First-principles data

Calculations on a (110) slab of KP2PdRb (Cmc21, No. 36) with r2SCAN+rVV10 yield a surface energy of 0.52 J/m².

With r2SCAN, we obtain for a (110) slab of O14ScSi4Y3 (P2, No. 3) a surface energy of 1.13 J/m².

With r2SCAN, we obtain for a (10-12) slab of B3BiC3PdSc2 (P3, No. 143) a surface energy of 1.43 J/m².

Calculations on a (10-11) slab of As2CaO6 (P-31m, No. 162) with r2SCAN+rVV10 yield a surface energy of 1.03 J/m².

Calculations on a (111) slab of LaLiMg2 (Fm-3m, No. 225) with r2SCAN yield a surface energy of 0.81 J/m².

Calculations on a (011) slab of SScSe (P-1, No. 2) with r2SCAN yield a surface energy of 0.23 J/m².

Calculations on a (20-21) slab of Al4C4Hf (P63mc, No. 186) with r2SCAN (remark: may be polar) yield a surface energy of 2.08 J/m².

With r2SCAN+rVV10, we obtain for a (013) slab of BeCs2SnTe4 (Fddd, No. 70) a surface energy of 0.21 J/m².

With r2SCAN, we obtain for a (0001) slab of Co4MnY (P63mc, No. 186) a surface energy of 1.94 J/m².

Calculations on the (221) surface of Ta6AlSn (Pm-3) with PBEsol yield a surface energy of 2.23 J/m².

Calculations on a (211) slab of Ru4Sc3Sn (Im-3m, No. 229) with r2SCAN yield a surface energy of 2.27 J/m².

Calculations on a (001) slab of Nb2Ni (P42/mnm, No. 136) with r2SCAN yield a surface energy of 2.48 J/m².

Calculations on the (01-13) surface of Al2HfS4 (P3m1) with r2SCAN+rVV10 (remark: may be polar) yield a surface energy of 0.78 J/m².

Calculations on the (10-14) surface of MgCdS2 (R3m) with r2SCAN+rVV10 yield a surface energy of 0.78 J/m².

With PBEsol, we obtain for a (001) slab of GeRh2TeZr2 (P-4m2, No. 115) (remark: may be polar) a surface energy of 1.76 J/m².

Calculations on a (111) slab of pyrochlore NbO3Tl with r2SCAN (remark: may be polar) yield a surface energy of 0.88 J/m².